Ni3Bi2Te2, film with its surfaces parallel to the (001) planes, ~12 Å thick, indexed on the ordered crystal's axes / DFT-r2SCAN / electronic density of states near the Fermi level (within about 0.2 eV): 0.585 states/eV per atom
ordered PdTeSe0.5S0.5 (space group No. 156) / HISS / electronic density of states near the Fermi level (within about 0.2 eV): 0.271 states/eV per atom
Fe8Sn (space group No. 139) / DFT-HSE06 / electronic density of states near the Fermi level (within about 0.2 eV): 0.523 states/eV per atom / spin polarization ratio near the Fermi energy: -59.67 % / maximum site-projected spin moment: 2.925 μB
W2Mo (001) surface (space group No. 63), slab thickness = 11.1 Å / DFT-PBEsol (remark: doubtful) / electronic density of states near the Fermi level (within about 0.2 eV): 0.717 states/eV per atom
Ti5In4, film with its surfaces parallel to the (110) planes, t ≈ 7 Å, outermost In atoms replaced with Pb / SCAN+rVV10 / electronic density of states near the Fermi level (within about 0.2 eV): 0.967 states/eV per atom
ordered Hf0.5Zr1.5N (space group No. 38) / DFT-HSE06 / electronic density of states near the Fermi level (within about 0.2 eV): 0.359 states/eV per atom
Mg4In3 (0001) surface (space group No. 176), slab thickness = 10.6 Å / DFT (LDA) (remark: doubtful) / electronic density of states near the Fermi level (within about 0.2 eV): 0.307 states/eV per atom
Ti4CuGaN2 (space group P-6m2), (11-20) surface, 7.4 Å film / DFT (LDA) / electronic density of states near the Fermi level (within about 0.2 eV): 0.664 states/eV per atom
Pt2CuIn4 (10-11) surface (space group No. 166), slab thickness = 7.4 Å / r2SCAN+SOC / electronic density of states near the Fermi level (within about 0.2 eV): 0.414 states/eV per atom
WPd8 (100) surface (space group No. 139), slab thickness = 8.2 Å / DFT-r2SCAN / electronic density of states near the Fermi level (within about 0.2 eV): 1.041 states/eV per atom
Cr3Al4 (space group I4/mmm) / DFT-r2SCAN / electronic density of states near the Fermi level (within about 0.2 eV): 0.353 states/eV per atom / spin polarization ratio near the Fermi energy: -20.67 % / maximum site-projected spin moment: 2.204 μB
Ba2AgCu (space group No. 11) / DFT-HSE06 / electronic density of states near the Fermi level (within about 0.2 eV): 0.645 states/eV per atom